Calculated properties

compound  space group  case  method  result
hexagonal ReB2  P63/mmc  neutral B-on-Re antisite, 54-atom cell  r2SCAN  mean density of states in a window of roughly ±0.4 eV centred on E_F 0.202 states/eV per atom
Zr2Si  #140  -  PBEsol+SOC  mean density of states in a window of roughly ±0.4 eV centred on E_F 0.568 states/eV per atom
GaLaMg  #157  Sn_Mg center, 1 in every 9 substituted  PBE  mean density of states in a window of roughly ±0.4 eV centred on E_F 0.602 states/eV per atom
NiCo2V3Si3  #156  Zn_Ni center, 1 in every 4 substituted  r2SCAN  mean density of states in a window of roughly ±0.4 eV centred on E_F 0.377 states/eV per atom; spin polarisation near the Fermi level 43.75 %; cell spin magnetic moment 6.038 μB; largest single-site spin moment (m_max) 1.326 μB